Simulation summary

Crystal; System; Functional; Remark; Result
a free-standing (111) film of 6 cation layers cut from monoclinic (P21/c) ZrO2; bare, doped with 1 Al for Zr and 1 interstitial H per 49 Å² cell, dopants in the second cation layer; one-shot HSE06 on r2SCAN+rVV10 orbitals and geometries; the same calculation in r2SCAN+rVV10 missed its lab check; E_seg (referenced to the film center, negative if favorable) -0.296 eV per Al
TiO2(101) (anatase, clean surface); "C atom (in C2H6N; bonded to 3 H and N; one of 2 alike) of the adsorbed product of the step Ta(NMe2)5 → Ta(NMe2)4* + NMe2*, coverage 0.86 per nm²"; r2SCAN ΔSCF on r2SCAN+rVV10 geometries; "not checked against measurements; the product may have lower forms"; "C 1s core-level shift vs. C bonded to 3 H and N in gas-phase Ta(NMe2)5 -0.05 eV; initial-state part of the C 1s shift (relative to C bonded to 3 H and N in gaseous Ta(NMe2)5) 1.16 eV; final-state (screening) part of the C 1s shift (relative to C bonded to 3 H and N in gaseous Ta(NMe2)5) -1.21 eV"
bilayer of WSiGeN4 (N-Ge-N-W-N-Si-N from the bottom) on MoSi2N4 in AbBcBbA BcCaCcB stacking; sites lettered from the bottom, anions in capitals, strained to a common lattice; optB86b-vdW; not checked against measurements; "VBM relative to the vacuum level above -4.766 eV; CBM energy referenced to the top-surface vacuum level -3.350 eV"
Ge(111):F (1 F per top Ge); "etch step (*Ge)GeF3 + H2O(g) → *GeH + GeF3(OH)(g) (H2O breaking the last Ge-Ge back bond; once the site has reacted with 2 F2), 1.25 nm² cell"; HSE06-D3(BJ)//r2SCAN+rVV10; "not checked against measurements; an adsorbed atom starts beneath the surface"; ΔE_ads prior to reaction (< 0 when bound) -0.61 eV